First-principles data

CrB-type NiB | DFT (PBEsol) | DOS near EF (about ±0.2 eV): 0.303 states/eV per atom | avg. Fermi velocity vF: 4.319 10⁵ m/s
RhBi, (10-10) slab, ~7 Å thick, outermost Bi replaced by Sn | DFT (PBEsol) (remark: doubtful) | DOS near EF (about ±0.2 eV): 0.640 states/eV per atom
WNbS2Se2 (P3m1), neutral Se_S center (next to 3 Nb), cell size N_atoms = 24 | PBE+D3(BJ) | average outward displacement of the defect's nearest neighbors: 0.041 Å | greatest distance moved by any host atom: 0.041 Å
HfZrO4, (010) slab, film thickness ~10 Å, plane indexed on the ordered lattice, Se replacing the outermost O atoms | HSE06@PBE | calculated minimum direct band gap: 3.445 eV
Mn3Sn (P63/mmc) | r2SCAN meta-GGA | net spin moment: 2.1 μB per atom
Ti2NbCN2(001) surface (Immm), 13.7 Å thick film | DFT (PBEsol) | DOS near EF (about ±0.2 eV): 0.441 states/eV per atom
In4AlN2Sb3(11-20) surface (R3m), 8.3 Å thick film | DFT (PBEsol) (remark: doubtful: it includes the strain energy of another functional's geometry) | surface energy σ: 0.2 J/m2
VWSi4(110) surface (C2/m), 11.7 Å thick film | DFT-LDA | DOS near EF (about ±0.2 eV): 0.499 states/eV per atom
HfTiSi4(110) surface (F222), 8.5 Å thick film | DFT (PBE) | work function: 4.1 eV
NbSiC2 (R3m), neutral V_C center (3-fold site), 28-atom host supercell, chemical potentials taken from the elemental phases | DFT (PBE) | energy of formation: 1.4 eV
ordered inverse spinel Zn2TiO4, neutral V_Zn center (6-fold site), cell size N_atoms = 28 | r2SCAN meta-GGA | average outward displacement of the defect's nearest neighbors: 0.115 Å | greatest distance moved by any host atom: 0.154 Å
InTe, (001) slab, ~9 Å thick, outermost In replaced by Ga | DFT (PBE) | average nearest-neighbor distance: 2.914 Å | thickness between the outermost atoms: 5.941 Å | shortest interatomic distance between a substituted site and the remainder of the film: 2.858 Å